Computed values

Q: What does DFT-r2SCAN give for a Si vacancy with 4 N in place of 4 C beside it near the interface of nitrided SiO2 on the polar faces of 4H-SiC (Si-face 4H-SiC(0001)/nitrided SiO$_2$ interface 1, 3.2 Å on the 4H-SiC side) (remark: one site in one model; the same calculation in HSE06 missed its lab check)?
A: The trap energy E$_T$ − E$_V$ for the +2/0 transition, with E$_V$ of 4H-SiC is 0.27 eV.